Computed values

Formula, Case, Functional, Remark, ¹⁷O principal hyperfine coupling constant (smallest in magnitude) [MHz], ¹⁷O HFC principal value Aii (second largest in magnitude) [MHz], Largest-magnitude principal value of the ¹⁷O hyperfine tensor [MHz], A_iso^core(¹⁷O) [MHz]
alpha-Al2O3, "calcium–nitrogen defect pair (CaAl–NO), charge -1, spin 1/2, about C1 symmetry, nucleus: O with 4 Al at 1.85 to 1.99 Å, 2.59 Å from the atom with the most spin", HSE, -, -6.60, -6.64, -27.3, 5.32
alpha-quartz SiO2, "hafnium–phosphorus defect pair (HfSi–PSi), charge 0, spin 1/2, about C1 symmetry, nucleus: O with 1 Si at 1.63 Å, 1 P at 1.73 Å and 1 Hf at 2.82 Å, 1.73 Å from the atom with the most spin", HSE, this charge is never the stable one, -132, -134, -216, 20.5